DFT results

Calculations on orthorhombic RbKBr2F2 (No. 63) (+3% biaxial strain in the (100) plane, other dimensions held) with HISS yield a computed band gap of 3.95 eV.

Calculations on cubic La6Sc2SO (No. 225) with MACE-MPA-0 (machine-learned potential) yield a volume of 29.9 Å³ per atom.

Calculations on tetragonal ScLa2Zn3 (No. 123) with LDA yield an energy of formation of -0.30 eV per atom.

Calculations on ScPt2Sn (I4/mmm) with TM (remark: doubtful: it includes the strain energy of another functional's geometry) yield an energy of formation of -0.91 eV per atom.